## GaN(10-10) slab whose top Ga atoms each carry one NH₂ and whose top N atoms each carry one H, recoil ejection of Ga(NH2) from the surface, surface-normal impulse toward the vacuum on all of Ga(NH₂), linked to the slab by 3 Ga–N bonds, its Ga located 2.47 Å below the uppermost atom, 0.99 nm² cell at 0 K
r²SCAN molecular dynamics results
remark: not checked against measurements; may be off, as the trajectory didn't conserve energy well
residual outward E_trans of escaped Ga(NH₂) (est., E_recoil = 12.65 eV): 0.13 eV